{"formula": "La5Ru2Ge", "sg": "I4/mcm, no. 140", "xc": "r2SCAN", "resistivity times mean free path along worst axis [×10⁻¹⁶ Ω m²]": 25.2}
{"formula": "LiTb5Sn3", "sg": "P63/mcm, no. 193", "xc": "r2SCAN", "electrons per atom (filled shells, Tb 5d)": 2.2, "band centre from the Fermi level (filled shells, Tb 5d) [eV]": -1.72, "electrons per atom (filled shells, Sn 5s)": 1.3, "band centre from the Fermi level (filled shells, Sn 5s) [eV]": -7.54, "electrons per atom (filled shells, Sn 5p)": 3.1, "band centre from the Fermi level (filled shells, Sn 5p) [eV]": -2.20}
{"formula": "SrGa2S4", "sg": "Cccm", "xc": "r2SCAN", "electron mass (along a) [m_e]": 0.40, "electron mass (along c) [m_e]": 0.50, "electron mass (along b) [m_e]": 0.62}
{"formula": "Sc6FeAs2", "sg": "P-62m", "xc": "r2SCAN", "Curie temperature [K]": 183, "mean field temperature [K]": 253, "Curie Weiss temperature [K]": 253, "magnon bandwidth [meV]": 83}
{"formula": "LiAg4Cl5", "sg": "P3m1, no. 156", "xc": "HSE06", "computed band gap [eV]": 2.5}
{"formula": "MgNiAl", "sg": "Imma", "xc": "r2SCAN", "plasma frequency [eV]": 4.84, "rms Fermi velocity [×10⁵ m/s]": 6.54, "resistivity times mean free path [×10⁻¹⁶ Ω m²]": 14.8, "lowest plasma frequency [eV]": 3.76, "highest plasma frequency [eV]": 6.08, "resistivity times mean free path along best axis [×10⁻¹⁶ Ω m²]": 9.85}
{"formula": "Li3AgS2", "sg": "Ibam, no. 72", "xc": "r2SCAN", "nearest neighbours (Ag–S) [Å]": 2.35, "nearest neighbours (Li–S) [Å]": 2.43}
{"formula": "BiWO4", "sg": "Cmcm, no. 63", "xc": "HSE06", "sizes of the largest moments within atomic spheres (W) [μB]": 0.12}